| Compound | Case | Functional | Remark | Ground-state q_Bader(N) [e] | net Bader charge of the core-ionized nitrogen atom, core-hole charge included [e] |
|---|---|---|---|---|---|
| clean (100) surface of TiN | surface N atom (bonded to 5 Ti, and to Ga of the adsorbate; 0.1 Å below the adsorbate-free surface's top heavy atom) beside the adsorbed product of the step GaMe3 → GaMe2* + Me*, coverage 0.86 × 10¹⁴ cm⁻² | r²SCAN on r²SCAN+rVV10 geometries | the program warned about the relaxation's electronic state; the product may have lower forms | -1.75 | -1.48 |